Calculated properties

Ti2NbWCo8 (space group Pmm2)
functional: SevenNet-l3i5 (machine-learned potential)
incompressibility: 206 GPa

In2AlAs2Sb (space group P3m1)
functional: SevenNet-0 (machine-learned potential)
incompressibility: 46 GPa

trigonal TiSiC2 (space group #156)
functional: MACE-MPA-0 (machine-learned potential)
incompressibility: 160 GPa

CoZnCr4O8 (space group F-43m)
functional: rigid-ion Morse (force field)
incompressibility: 188 GPa